| crystal | symmetry | method | formation energy [eV/atom] |
|---|---|---|---|
| CdSiSeTe2 | R3m | DFT (LDA) | -0.1 |